Calculated properties

Task: estimate the r2SCAN on r2SCAN+rVV10 geometries result for a surface Ti atom (bonded to 5 O, and to O of the adsorbate; 0.7 Å below the adsorbate-free surface's top heavy atom; one of 3 alike) beside the adsorbed product of the step Ti(OiPr)4 → Ti(OiPr)3* + OiPr* on clean anatase TiO2(101) (coverage = 0.86/nm2) (remark: the product may have lower forms).
Answer: ground-state Bader charge of Ti 2.30 e, Bader charge of Ti with the core hole (hole charge included) 2.09 e and highest minus lowest initial-state Ti 2p3/2 core-level shift (CLS) among like atoms 0.29 eV

Task: estimate the r2SCAN on r2SCAN+rVV10 geometries result for a surface Ti atom (bonded to 5 N, and to Al of the adsorbate; 0.1 Å below the adsorbate-free surface's top heavy atom) beside the adsorbed product of the step AlCl3 → AlCl2* + Cl* on bare (100) face of TiN (coverage = 0.86/nm2) (remark: the product may have lower forms).
Answer: ground-state Bader charge of Ti 1.64 e and Bader charge of Ti with the core hole (hole charge included) 1.24 e